Computed values

compound & space group & case & method & result \\
\hline
Sc₄Sb₃Se & Cmmm, No. 65 & - & r²SCAN+rVV10 & shear modulus μ 47 GPa; Young's modulus (Y) 116 GPa \\
zirconium rhodium arsenide ZrRhAs & F-43m, No. 216 & (1 0 0)-oriented surface & DFT-r2SCAN & specific surface energy 1.83 J/m2 \\
orthorhombic BaCl₂ & Pnma, No. 62 & - & DFT-r2SCAN & energy gain upon hole self-trapping 1.078 eV; hole polaron level depth (ε_pol − E_VBM) 2.95 eV \\
Ti5Al11 & P4mm & - & DFT-r2SCAN & ΔH_f -0.45 eV per atom \\
SrAgO2 & C2/m & - & DFT-HSE06 & atomic volume 15.5 Å^3/atom \\
HgCs₂SiTe₄ & I-42m, No. 121 & - & r²SCAN+rVV10 & shear modulus μ 9 GPa; Young's modulus (Y) 24 GPa \\
Fe-Co compound FeCo₅ & P-3m1, No. 164 & - & DFT-r2SCAN & site magnetic moment (max.) 2.97 Bohr magnetons; magnetisation μ_0M 2.17 T; absolute value of the spin polarization at E_F 65 %; energy change from FM to the most stable non-FM ordering 189 meV per magnetic atom \\
orthorhombic VSmO₃ & - & - & r²SCAN+U & ΔH_f -3.26 eV per atom \\